TaCa$_2$Na$_3$O$_6$ [C2/m] / r²SCAN / calculated bandgap energy 4.84 eV
Pt$_3$Ni$_2$Ta$_3$ [Immm] / r²SCAN / imaginary part of the dielectric constant due to interband transitions at 0.5 eV 59 / imaginary part of the dielectric constant due to interband transitions at 0.75 eV 48 / imaginary part of the dielectric constant due to interband transitions at 1 eV 40 / imaginary part of the dielectric constant due to interband transitions at 1.25 eV 38 / imaginary part of the dielectric constant due to interband transitions at 1.5 eV 30 / imaginary part of the dielectric constant due to interband transitions at 2 eV 29
PrRu2Si2 [I4/mmm] / r²SCAN / ω$_p$ 4.69 eV / √⟨v_F²⟩ 6.04 ×10⁵ m/s / interconnect figure of merit ρλ 14.4 ×10⁻¹⁶ Ω m² / lowest plasma frequency ω$_p$ 3.92 eV / maximum plasma frequency 5.94 eV / product of resistivity and electron mean free path along the most favourable axis 9.74 ×10⁻¹⁶ Ω m²
In$_3$Ag$_2$RhY$_3$ [P$\bar{6}$2m] / r²SCAN / C11 132 GPa / C12 62.6 GPa / C13 72.9 GPa / C33 96.8 GPa / C44 50.3 GPa
Pt$_3$CoV [C2/c] / r²SCAN / density of states at the Fermi level with spin-orbit coupling 0.72 per eV per atom / cohesive energy including spin-orbit coupling 5.32 eV atom⁻¹
Al$_2$CuNaSe$_4$ [I$\bar{4}$2m] / r²SCAN / n-type DOS effective mass 0.21 m_e / conduction-band effective DOS at room temperature 2.4e+18 per cm³ / spacing of the two lowest CBs 0.80 eV / hole effective mass m$_p$* 1.9 m_e / valence-band density-of-states effective mass 7.1 m_e / N$_v$ at room temperature 4.7e+20 per cm³
Ru$_4$CaP$_3$ [P4/mmm] / r²SCAN / CIELAB lightness 70 / redness (a*) 2 / colour coordinate b* -7 / CIELAB chroma C* 8
Ba2SrAg3Bi4 [P-4m2] / r2SCAN+rVV10 / Sr NQCC (absolute value) 14.2 MHz / highest Sr NQR frequency 2.36 MHz